Simulation summary

NdSe3 (space group Cmcm), with the lattice vectors of NdTe3 by rev-vdW-DF2 → D(E) averaged from about 0.2 eV below to about 0.2 eV above E_F 0.858 states/eV per atom, degree of spin polarisation around E_F 48.95 %, maximum spin magnetic moment on a single atom 2.920 μ_B
PtRuSc2 (space group Fm-3m) by HLE17 → D(E) averaged from about 0.2 eV below to about 0.2 eV above E_F 0.444 states/eV per atom, average Fermi velocity 4.721 10⁵ m/s
Pt5Eu (space group P6/mmm) by PBEsol+SOC (remark: doubtful) → D(E) averaged from about 0.2 eV below to about 0.2 eV above E_F 1.647 states/eV per atom
ZnAuAgPd2 (space group Cmcm) by DFT (r2SCAN) → D(E) averaged from about 0.2 eV below to about 0.2 eV above E_F 0.268 states/eV per atom
Hf3Ge2 (space group P4/mbm), -3.6% biaxial strain in the (001) plane by hybrid DFT (HSE06) → D(E) averaged from about 0.2 eV below to about 0.2 eV above E_F 0.468 states/eV per atom, strain energy per atom 50.20 meV/atom, average in-plane stress (σ_xx + σ_yy)/2 (tensile > 0) -12.25 GPa
Mn2B (dimanganese boride) (space group I4/mcm), at 6 GPa by optB88-vdW → D(E) averaged from about 0.2 eV below to about 0.2 eV above E_F 0.799 states/eV per atom
FeNi5 (space group P-62m) by DFT (PBEsol) → D(E) averaged from about 0.2 eV below to about 0.2 eV above E_F 1.054 states/eV per atom, degree of spin polarisation around E_F -68.74 %, maximum spin magnetic moment on a single atom 2.703 μ_B, magnetocrystalline anisotropy energy (positive for an easy axis) 0.014 meV/atom, E_MCA/V (easy axis positive) 0.211 MJ/m³, local orbital moment on the most magnetic species 0.046 μ_B
CuSrSb (space group P63/mmc) by r²SCAN+SOC → D(E) averaged from about 0.2 eV below to about 0.2 eV above E_F 0.115 states/eV per atom
In2BiSb (space group P21/m), +1.5% biaxial strain in the (100) plane, other dimensions held by DFT (PBEsol) (remark: doubtful) → D(E) averaged from about 0.2 eV below to about 0.2 eV above E_F 0.346 states/eV per atom, strain energy per atom 4.148 meV/atom
SnInCu (space group F-43m) by MS-PBEl → D(E) averaged from about 0.2 eV below to about 0.2 eV above E_F 0.352 states/eV per atom, average Fermi velocity 11.79 10⁵ m/s
PbGaPt2Ca (space group P4/nmm) by WC → D(E) averaged from about 0.2 eV below to about 0.2 eV above E_F 0.484 states/eV per atom
AlCuAgNi (space group Pmmm), +3% equibiaxial strain in (001) by WC → D(E) averaged from about 0.2 eV below to about 0.2 eV above E_F 0.436 states/eV per atom, average Fermi velocity 5.743 10⁵ m/s